Compound & System & Method & Remark & net growth per cycle (GPC) of Al at 400 °C [atoms/nm²] & net growth per cycle (GPC) of Ru at 400 °C [atoms/nm²] \\
\hline
thermal ALD of RuAl on Al-terminated RuAl(100) from Ru(tmm)(CO)3, then Al(CH3)3 & doses: 10 Pa for 2 s then 100 Pa for 10 s, with 5 s purges, tmm: trimethylenemethane & a mean-field microkinetic model on r²SCAN+rVV10//rev-vdW-DF2 (worse than guessing on published processes) & this model missed its lab check; growth from the precursor alone may be false; the model has no sink for the precursor's carbon, so any that stays limits growth; unlimited, CVD-like growth from an endless supply of gas, off the film's composition, with solid C favoured; the co-reactant alone keeps depositing its own metal & 67 & 0.19 \\